First-principles data

Task: estimate the r2SCAN meta-GGA result for Ti<sub>5</sub>Tl<sub>12</sub>O<sub>16</sub> (I23).
Answer: calculated density 6.23 g/cm³, signed distance to the hull of all other phases (positive above) 169 meV atom⁻¹ and crystal binding energy relative to isolated atoms 4.62 eV atom⁻¹